Computed values

ZrNi$_{5}$As (zirconium nickel arsenide) (P4/mmm) was studied in r²SCAN, where its enthalpy of formation equals -0.33 eV per atom.
Within bond-order (force field), ZnTe (zinc telluride) (P6$_{3}$mc) (+1% isotropic strain within the (0001) plane) is found to have a strain energy E$_{s}$ of 1.639 meV/atom and an avg. in-plane stress (+ = tension) of 0.937 GPa.
Ca$_{2}$ScBiO$_{6}$ (calcium scandium bismuth oxide) (Fm-3m) was studied in vdW-DF3-opt1, where its volume per atom equals 13.6 A^3/atom.
Within MACE-MPA-0 (machine-learned potential), the Sr-Cd-Zn compound SrCd$_{6}$Zn$_{4}$ (P-6m2) is found to have a lowest optical-branch frequency at the BZ center (negative for an imaginary mode) of 26.14 cm-1.
the Sc-Rh-Pd-Ga compound Sc$_{4}$RhPd$_{2}$Ga (R-3m) was studied in GGA-PBEsol, where its electronic density of states near the Fermi level (within about 0.2 eV) equals 0.572 states/eV per atom.
the Mo-Rh-Co compound Mo$_{3}$Rh$_{4}$Co (Cmm2) was studied in r²SCAN, where its lattice parameter a equals 5.388 angstrom, its b equals 7.563 angstrom, its c equals 5.503 angstrom, its crystal density equals 11.23 g/cm^3 and its nearest-neighbor distance averaged over all atoms equals 2.626 angstrom.
Ge$_{2}$NiSi$_{2}$Ta$_{3}$ (Pmm2) was studied in MACE-MPA-0 (machine-learned potential) (remark: doubtful: it relaxed to a cell whose proportions differ from the given one's by over 8%), where its bulk modulus K equals 171 GPa.
the Y-Mn-Al-Ga compound Y$_{3}$MnAl$_{3}$Ga$_{2}$ (P-62m) was studied in MACE-MPA-0 (machine-learned potential), where its volume per atom equals 20.2 A^3/atom.
Within LDA, In4HgS3 (P2/c) is found to have a theoretical electronic band gap of 0.00 eV.
Within LDA, ClN$_{3}$O$_{3}$Ru (P6$_{3}$mc) is found to have a theoretical electronic band gap of 1.12 eV.
Within GGA-PBEsol, Pb2YNbO6 (C2/m) (+0.8% biaxial strain in the (001) plane) is found to have a strain energy E$_{s}$ of 1.025 meV/atom and an avg. in-plane stress (+ = tension) of 1.548 GPa.
Within GGA-PBEsol, the Sr-In-Bi compound Sr$_{2}$In$_{2}$Bi (Cmmm) is found to have an electronic density of states near the Fermi level (within about 0.2 eV) of 0.458 states/eV per atom.
Fe6Pt5Ni (Immm) was studied in MACE-MPA-0 (machine-learned potential), where its volume per atom equals 13.7 A^3/atom.
the Ru-Pt compound RuPt (Pm-3m) was studied in r²SCAN-L, where its theoretical electronic band gap equals 0.00 eV.
Within HSE, monoclinic HfTiCo2B6 (C2/m, no. 12) (external pressure of 10 GPa) is found to have a theoretical electronic band gap of 0.00 eV.
BiGa$_{2}$Ir$_{4}$Nb$_{4}$Sb (I-4) (strained +4.5% in shear between [110] and [001]) was studied in HSE, where its theoretical minimum direct band gap equals 1.013 eV, its orientationally averaged effective hole mass (harmonic average) equals 0.480 m_e, its strain energy E$_{s}$ equals 10.54 meV/atom and its shear stress equals 3.937 GPa.